Computed values

Compound, Space group, Case, Functional, Remark, Result
SnCuO2 (tin copper oxide), P4mm, -, r2SCAN, -, density of states within about 0.2 eV of the Fermi energy 0.399 states/eV per atom; average Fermi velocity 3.646 10⁵ m/s
NaAgHgO2 (sodium silver mercury oxide), I4mm, pressure: 7.5 GPa, PBEsol, -, density of states within about 0.2 eV of the Fermi energy 0.128 states/eV per atom
PbBi5, P-62m, at 3 GPa, PBE, doubtful, density of states within about 0.2 eV of the Fermi energy 0.535 states/eV per atom
TiNbRu2, P4/mmm, -1.5% uniaxial strain along [110], PBEsol, -, density of states within about 0.2 eV of the Fermi energy 0.771 states/eV per atom; average Fermi velocity 3.613 10⁵ m/s; elastic strain energy 2.736 meV atom⁻¹; axial stress under uniaxial loading (tensile positive) -3.447 GPa